{"compound": "MoW2VSe5Te3", "space_group": "Pm, No. 6", "method": "DFT (LDA)", "remark": "doubtful: it includes the strain energy of another functional's geometry", "energy of mixing from Mo3VSe5Te3 and W3VSe5Te3 in the Pm structure [meV/atom]": -1.809}